Formula & Space group & Case & Method & Cell volume per atom [Å³ per atom] \\
\hline
La$_{2}$Ag$_{3}$Si & Pmm2, No. 25 & - & SevenNet-l3i5 (machine-learned potential) & 24.5 \\
SrMg$_{2}$Ti$_{2}$O$_{7}$ & Imm2, No. 44 & under an applied pressure of 12 GPa & PET-OMat-S+D3(BJ) (machine-learned potential) & 10.3 \\